DFT results

Q: What does r2SCAN+rVV10 with HSE06 band edges give for cubic KTaO3(100) on cubic InP(100), lattice match 2?
A: The hole barrier from KTaO3 into InP is -1.17 eV and the electron barrier from InP into KTaO3 is 0.877 eV.

Q: What does r2SCAN+rVV10 with HSE06 band edges give for orthorhombic SrSnO3(010) on orthorhombic CaSnO3(010)?
A: The hole barrier from SrSnO3 into CaSnO3 is 0.254 eV and the electron barrier from CaSnO3 into SrSnO3 is -0.381 eV.

Task: estimate the r2SCAN+rVV10 with HSE06 band edges result for P-4m2 AlInP2(100) [zincblende (110)] on Fm-3m LaP(100).
Answer: hole barrier from AlInP2 into LaP -0.519 eV and electron barrier from LaP into AlInP2 1.59 eV

Q: What does r2SCAN+rVV10 with HSE06 band edges give for cubic K2S(110) on orthorhombic Ca2Si(011)?
A: The hole barrier from K2S into Ca2Si is -3.01 eV and the electron barrier from Ca2Si into K2S is -0.331 eV.

Task: estimate the r2SCAN+rVV10 with HSE06 band edges result for monoclinic ZrO2(11-1) on monoclinic BiO2(11-1).
Answer: hole barrier from ZrO2 into BiO2 -0.108 eV and electron barrier from BiO2 into ZrO2 2.78 eV

Q: What does r2SCAN+rVV10 with HSE06 band edges give for orthorhombic YAlO3(001) on orthorhombic CaMnO3(001)?
A: The hole barrier from YAlO3 into CaMnO3 is -0.0877 eV and the electron barrier from CaMnO3 into YAlO3 is 5.36 eV.

Q: What does r2SCAN+rVV10 with HSE06 band edges give for SiC(110) (F-43m) on cubic SrSe(100), lattice match 2?
A: The hole barrier from SiC into SrSe is 0.500 eV and the electron barrier from SrSe into SiC is -0.216 eV.

Q: What does r2SCAN+rVV10 with HSE06 band edges give for trigonal Nd2O2S(01-11) on cubic ZnSe(110), lattice match 2 (remark: 4f levels left out)?
A: The hole barrier from Nd2O2S into ZnSe is -0.844 eV and the electron barrier from ZnSe into Nd2O2S is 0.706 eV.

Task: estimate the r2SCAN+rVV10 with HSE06 band edges result for cubic ScPdSb(100) on tetragonal LaOCl(001).
Answer: hole barrier from ScPdSb into LaOCl 4.70 eV and electron barrier from LaOCl into ScPdSb -0.501 eV

Task: estimate the r2SCAN+rVV10 with HSE06 band edges result for cubic Bi12SiO20(110) on cubic NdPdBi(110) (remark: 4f levels left out).
Answer: hole barrier from Bi12SiO20 into NdPdBi -2.84 eV and electron barrier from NdPdBi into Bi12SiO20 0.316 eV

Task: estimate the r2SCAN+rVV10 with HSE06 band edges result for hexagonal SrIn2P2(0001) on hexagonal Ba4Ta2O9(0001).
Answer: hole barrier from SrIn2P2 into Ba4Ta2O9 2.64 eV and electron barrier from Ba4Ta2O9 into SrIn2P2 -1.95 eV

Task: estimate the r2SCAN+rVV10 with HSE06 band edges result for tetragonal CsAgO(110) on tetragonal ZnSnSb2(101).
Answer: hole barrier from CsAgO into ZnSnSb2 -2.75 eV and electron barrier from ZnSnSb2 into CsAgO -0.383 eV

Q: What does r2SCAN+rVV10 with HSE06 band edges give for orthorhombic Sr2Ta2O7(010) on tetragonal ZnF2(100)?
A: The hole barrier from Sr2Ta2O7 into ZnF2 is 1.98 eV and the electron barrier from ZnF2 into Sr2Ta2O7 is 0.182 eV.

Task: estimate the r2SCAN+rVV10 with HSE06 band edges result for tetragonal NaMgAs(101) on cubic Si(110), lattice match 3.
Answer: hole barrier from NaMgAs into Si 0.249 eV and electron barrier from Si into NaMgAs 0.889 eV

Q: What does r2SCAN+rVV10 with HSE06 band edges give for cubic Cu3NbSe4(110) on cubic RbCl(110)?
A: The hole barrier from Cu3NbSe4 into RbCl is 2.56 eV and the electron barrier from RbCl into Cu3NbSe4 is -1.58 eV.

Q: What does r2SCAN+rVV10 with HSE06 band edges give for cubic ZnSe(111)A on rhombohedral SrUO4(01-12)?
A: The hole barrier from ZnSe into SrUO4 is 2.33 eV and the electron barrier from SrUO4 into ZnSe is 1.31 eV.

Q: What does r2SCAN+rVV10 with HSE06 band edges give for cubic ZnS(110) on tetragonal HgCdTe2(100) [zincblende (110)]?
A: The hole barrier from ZnS into HgCdTe2 is -1.26 eV and the electron barrier from HgCdTe2 into ZnS is 1.71 eV.

Task: estimate the r2SCAN+rVV10 with HSE06 band edges result for orthorhombic Cu2HgSiSe4(110) on triclinic HfZrO4(101) [baddeleyite (-101)].
Answer: hole barrier from Cu2HgSiSe4 into HfZrO4 2.17 eV and electron barrier from HfZrO4 into Cu2HgSiSe4 -2.16 eV

Task: estimate the r2SCAN+rVV10 with HSE06 band edges result for Fm-3m Xe(100) on P63/mmc CuScO2(10-10).
Answer: hole barrier from Xe into CuScO2 -2.36 eV and electron barrier from CuScO2 into Xe 0.952 eV

Q: What does r2SCAN+rVV10 with HSE06 band edges give for C2/c SnNb2O6(100) on I-42d CuInSe2(101)?
A: The hole barrier from SnNb2O6 into CuInSe2 is -0.546 eV and the electron barrier from CuInSe2 into SnNb2O6 is 1.19 eV.

Q: What does r2SCAN+rVV10 with HSE06 band edges give for hexagonal InGaO3(11-20) on hexagonal InN(11-20)?
A: The hole barrier from InGaO3 into InN is -1.38 eV and the electron barrier from InN into InGaO3 is 1.23 eV.

Q: What does r2SCAN+rVV10 with HSE06 band edges give for P21/m PbTi3O7(100) on R-3m Bi2GeTe4(0001), fit 2?
A: The hole barrier from PbTi3O7 into Bi2GeTe4 is -0.591 eV and the electron barrier from Bi2GeTe4 into PbTi3O7 is 2.35 eV.

Task: estimate the r2SCAN+rVV10 with HSE06 band edges result for orthorhombic Y3TaO7(100) on orthorhombic YAlO3(100).
Answer: hole barrier from Y3TaO7 into YAlO3 0.432 eV and electron barrier from YAlO3 into Y3TaO7 -1.86 eV

Q: What does r2SCAN+rVV10 with HSE06 band edges give for cubic SiGe(110) on rhombohedral KErTe2(10-14) (remark: 4f levels left out)?
A: The hole barrier from SiGe into KErTe2 is 0.606 eV and the electron barrier from KErTe2 into SiGe is -0.0324 eV.

Q: What does r2SCAN+rVV10 with HSE06 band edges give for F-43m GaAs(110) on F-43m GaP(110)?
A: The hole barrier from GaAs into GaP is 0.605 eV and the electron barrier from GaP into GaAs is -0.302 eV.

Q: What does r2SCAN+rVV10 with HSE06 band edges give for tetragonal K2HgO2(001) on tetragonal CuAlSe2(110)?
A: The hole barrier from K2HgO2 into CuAlSe2 is 1.23 eV and the electron barrier from CuAlSe2 into K2HgO2 is 2.21 eV.

Q: What does r2SCAN+rVV10 with HSE06 band edges give for rhombohedral Sr3V2O8(0001) on rhombohedral AlF3(0001)?
A: The hole barrier from Sr3V2O8 into AlF3 is 9.01 eV and the electron barrier from AlF3 into Sr3V2O8 is 3.50 eV.

Task: estimate the r2SCAN+rVV10 with HSE06 band edges result for tetragonal Bi2O2Te(112) on cubic BAs(111)B.
Answer: hole barrier from Bi2O2Te into BAs -0.778 eV and electron barrier from BAs into Bi2O2Te -2.33 eV

Task: estimate the r2SCAN+rVV10 with HSE06 band edges result for trigonal ZrSe2(0001) on tetragonal CuGaSe2(101).
Answer: hole barrier from ZrSe2 into CuGaSe2 -0.325 eV and electron barrier from CuGaSe2 into ZrSe2 -0.843 eV

Q: What does r2SCAN+rVV10 with HSE06 band edges give for cubic Ge(110) on trigonal BaZnO2(10-12), lattice match 2?
A: The hole barrier from Ge into BaZnO2 is 2.63 eV and the electron barrier from BaZnO2 into Ge is -0.681 eV.

Task: estimate the r2SCAN+rVV10 with HSE06 band edges result for orthorhombic Sr2Ta2O7(010) on cubic SrTiO3(100), lattice match 2.
Answer: hole barrier from Sr2Ta2O7 into SrTiO3 -0.869 eV and electron barrier from SrTiO3 into Sr2Ta2O7 0.153 eV

Q: What does r2SCAN+rVV10 with HSE06 band edges give for cubic ZnTe(110) on monoclinic Cu2SnS3(010)?
A: The hole barrier from ZnTe into Cu2SnS3 is 0.195 eV and the electron barrier from Cu2SnS3 into ZnTe is 1.63 eV.